First-principles data

crystal; case; functional; remark; saddle-point energy relative to the neutral site and NH3 at infinite separation [eV]
O vacancy in the near-interface region of SiO2 on strained Si0.75Ge0.25(001) (matched to Si); 0.9 Å into the Si0.75Ge0.25 from interface 1, total charge 0, reaction: among the atoms of Si-Si + NH3, a step that breaks N-H and forms Si-H; RPBE; "one path at one site in one model; a more direct path may be much lower; not checked against measurements"; 1.13